Calculated properties

r2SCAN run on Y3BiO7 (space group Cmcm) finished: smallest cell that fits Si(001) within 2% = 148 Å², strain at the best simple match to Si(001) = 2.4 %